Calculations on Mg2P2Se6 (R-3) with DD-r2SCANH with spin-orbit coupling yield a theoretical band gap of 3.3 eV.

Calculations on Na4Ti5O12 (Cm) with DFT (r2SCAN) yield a theoretical band gap of 2.5 eV.

With r2SCAN+rVV10, we obtain for orthorhombic PbCl2 a theoretical band gap of 4.2 eV. Measurements on it find a band gap of 4.86 eV (orthorhombic, 5 K, from n=1 and n=2 excitons, assumed hydrogenic, exciton series).

With hybrid DFT (HSE06), we obtain for Ca2OTe (P4/nmm) a theoretical band gap of 2.7 eV.

Calculations on Bi8Cd16TaSb7O48 (R3) with r2SCANh yield a theoretical band gap of 3.2 eV.

Calculations on Bi3SbSe3 (P21/m) with hybrid DFT (HSE06) (remark: without spin-orbit coupling) yield a theoretical band gap of 0.7 eV.

With DFT (r2SCAN), we obtain for ZnInAsSe (R3m) a theoretical band gap of 0.6 eV.

With hybrid DFT (HSE06), we obtain for CBrF3 (P21/c) a theoretical band gap of 6.5 eV.

Calculations on Cu2Ga2Te3Se (C2) with hybrid DFT (HSE06) yield a theoretical band gap of 1.3 eV.

With hybrid DFT (HSE06), we obtain for TmCl2F (Immm) (remark: 4f levels left out) a theoretical band gap of 5.9 eV.

Calculations on SrCaLaBiO6 (Pc) with r2SCAN+rVV10 yield a theoretical band gap of 2.6 eV.

Calculations on Na2PdSe2 (Cmc21) with an optimally tuned hybrid with spin-orbit coupling yield a theoretical band gap of 1.9 eV.

Calculations on Co3MnO8 (P63mc) with hybrid DFT (HSE06) yield a theoretical band gap of 2.2 eV.

Calculations on Mg2MnWO6 (R3) with hybrid DFT (HSE06) yield a theoretical band gap of 3.1 eV.

Calculations on Tm11Rh4In9 (Cmmm) with DFT (r2SCAN) (remark: 4f levels left out) yield a theoretical band gap of 0.0 eV.

With hybrid DFT (HSE06), we obtain for Sr5Al6O14 (Cmc21) a theoretical band gap of 5.7 eV.

With hybrid DFT (HSE06), we obtain for Ge3SeS2 (P3m1) a theoretical band gap of 0.7 eV.

Calculations on Ca7Mg4PdO12 (Cm) (no spin) with PBE0 yield a theoretical band gap of 3.7 eV.

With hybrid DFT (HSE06), we obtain for InGa11Si36C36N12 (Cm) a theoretical band gap of 3.6 eV.

Calculations on SnNb(PO4)3 (R3) (NSP calculation) with r2SCANh yield a theoretical band gap of 4.6 eV.

With r2SCANh, we obtain for Ga16Al16As31N (Fmm2) a theoretical band gap of 1.5 eV.

With r2SCAN+rVV10, we obtain for Na2Re3Se6 (C2/c) a theoretical band gap of 1.5 eV.

With hybrid DFT (HSE06), we obtain for Zn8SbP7Se8S16 (Cm) a theoretical band gap of 2.1 eV.

With hybrid DFT (HSE06), we obtain for Bi2O2Se (I4/mmm) a theoretical band gap of 1.1 eV.